First-principles data

Formula & Case & Theory & Remark & Forward activation energy [eV] & Reaction energy [eV] \\
\hline
O vacancy in the interface region of SiO$_{2}$ on Si(001), model 2 & 1.4 Å into the amorphous SiO2 from interface 1, total charge 0, reaction: Si-Si + H2O → Si-OH + H-Si & HISS & one path at one site in one model; the reactants have a lower arrangement; not checked against measurements & 1.31 & -1.17 \\